Simulation summary

Compound	Symmetry	System	Method	Result	measured
β-Co	-	(110) facet, 8.6 Å thick film	DFT (LDA)	DOS near E_F (about ±0.2 eV) 1.158 states/eV per atom; degree of spin polarisation around E_F -68.34 %; highest spin moment of any atom 1.791 μ_B	-
delta-GaSe	-	nanosheet, 2-layer	DFT (LDA)	EA 4.2 eV	GaSe (phase not stated): electron affinity 3.35 eV
Ba2SrHg3	P-3m1	-	DFT-PBEsol	ρ_0λ along c 16.19 10⁻¹⁶ Ω m²; ΔH_mix relative to SrHg (Pm-3m) and BaHg (Pm-3m) 3.442 meV/atom	-
C54-TiSi2	-	(010) facet, 10.2 Å thick film	DFT-PBEsol	work function φ 4.7 eV	TiSi2 (Fddd): work function 4 eV (approximate mid-value of reported values)